When Ca4IrLa4Ru (space group No. 139) is calculated with r²SCAN+SOC (remark: doubtful: the cell and its end members may not have kept one structure), the mixing enthalpy with respect to P4/mmm Ca2La2Ru and P4/mmm Ca2La2Ir is 5.121 meV/atom.